First-principles data

ordered SnGeSe$_{0.5}$S$_{0.5}$ (P4mm) / DFT (LDA) / density 6.404 g cm⁻³ / average nearest-neighbor distance ⟨d$_{NN}$⟩ 2.714 angstrom / a 3.658 angstrom / lattice constant c 9.569 angstrom / Sn-site bond length averaged over the 9 nearest neighbours 3.023 angstrom
rock-salt caesium fluoride / r2SCAN+rVV10 / density 4.793 g cm⁻³ / average nearest-neighbor distance ⟨d$_{NN}$⟩ 2.974 angstrom / a 5.949 angstrom / Cs-site bond length averaged over the 6 nearest neighbours 2.974 angstrom; vs experiment: density = 4.64 g/cm³ (single crystal), a = 6.02 Å (NaCl structure, 293 K)
MnS$_{2}$ (manganese disulphide) (Pa-3) / DFT-PBEsol / density 4.924 g cm⁻³ / average nearest-neighbor distance ⟨d$_{NN}$⟩ 2.259 angstrom / a 5.435 angstrom / S-site bond length averaged over the 4 nearest neighbours 2.261 angstrom; vs experiment: MnS2 (hauerite, Pa-3): density = 3.46 g/cm³ (from specific gravity)
NiSc$_{2}$SnO$_{6}$ (P-6m2) / DFT-PBEsol / density 5.159 g cm⁻³ / average nearest-neighbor distance ⟨d$_{NN}$⟩ 1.974 angstrom / a 3.486 angstrom / lattice constant c 11.11 angstrom / Sc-site bond length averaged over the 7 nearest neighbours 2.229 angstrom
IrCu (P4/mmm) / DFT-PBEsol / density 16.45 g cm⁻³ / average nearest-neighbor distance ⟨d$_{NN}$⟩ 2.625 angstrom / a 2.651 angstrom / lattice constant c 3.674 angstrom / Ir-site bond length averaged over the 12 nearest neighbours 2.633 angstrom
LuMn$_{4}$Al$_{8}$ (I4/mmm) / DFT-PBEsol / density 5.526 g cm⁻³ / average nearest-neighbor distance ⟨d$_{NN}$⟩ 2.550 angstrom / a 8.674 angstrom / lattice constant c 4.877 angstrom / Lu-site bond length averaged over the 20 nearest neighbours 3.142 angstrom
Nb$_{3}$ZrN$_{4}$ (C2/m) / DFT-r2SCAN / density 7.961 g cm⁻³ / average nearest-neighbor distance ⟨d$_{NN}$⟩ 2.185 angstrom / a 10.41 angstrom / lattice parameter b 3.124 angstrom / lattice constant c 5.538 angstrom / interaxial angle β in the conventional cell 99.36 degrees
Fe$_{2}$Pt$_{3}$AuNi$_{2}$ (Pmm2) / DFT-PBEsol / density 15.61 g cm⁻³ / average nearest-neighbor distance ⟨d$_{NN}$⟩ 2.591 angstrom / a 3.731 angstrom / lattice parameter b 3.831 angstrom / lattice constant c 7.524 angstrom / Au-site bond length averaged over the 12 nearest neighbours 2.710 angstrom
YAlN$_{2}$ (P3m1) / DFT-PBEsol / density 4.263 g cm⁻³ / average nearest-neighbor distance ⟨d$_{NN}$⟩ 1.998 angstrom / a 3.445 angstrom / lattice constant c 10.90 angstrom / Y-site bond length averaged over the 4 nearest neighbours 2.193 angstrom
Ti2HfCN2 (C2/m) / DFT-PBEsol / density 8.450 g cm⁻³ / average nearest-neighbor distance ⟨d$_{NN}$⟩ 2.133 angstrom / a 5.321 angstrom / lattice parameter b 9.227 angstrom / lattice constant c 5.332 angstrom / interaxial angle β in the conventional cell 109.3 degrees
ordered Zr$_{0.5}$Ti$_{0.5}$S$_{2}$ (P2$_{1}$) / DFT-PBE / density 3.804 g cm⁻³ / average nearest-neighbor distance ⟨d$_{NN}$⟩ 2.451 angstrom / a 6.038 angstrom / lattice parameter b 6.205 angstrom / lattice constant c 6.315 angstrom / interaxial angle β in the conventional cell 99.41 degrees
BaMnIrAs2 (I-4m2) / DFT-PBE / density 8.235 g cm⁻³ / average nearest-neighbor distance ⟨d$_{NN}$⟩ 2.664 angstrom / a 4.007 angstrom / lattice constant c 13.42 angstrom / Ir-site bond length averaged over the 4 nearest neighbours 2.478 angstrom